First-principles data

Q: What does LAK on r²SCAN geometries give for SiC (polytype 4H, P63mc) with 7.6×10²⁰ cm⁻³ of Be impurities at 1.56% occupancy of the C sublattice (neutral dopants periodically arranged on quasi-cubic sites (4 Si neighbors, symmetry 3m), undoped lattice constants from r2SCAN, SOC omitted) (remark: not checked against measurements; another form is close in energy, and other methods may prefer it; the valence band edge is ill-defined)?
A: The calculated first moment of the majority-spin Be p-derived in-gap band, measured from the VBM is 0.66 eV, the calculated bottom of the majority-spin Be p level in the gap above the valence band edge is 0.55 eV, the calculated upper edge of the majority-spin Be p in-gap level relative to the VBM is 0.76 eV, the degree of filling of the majority-spin beryllium p level in the forbidden gap is 100 % and the fraction on the beryllium atom of the majority-spin Be p level in the gap is 28 %.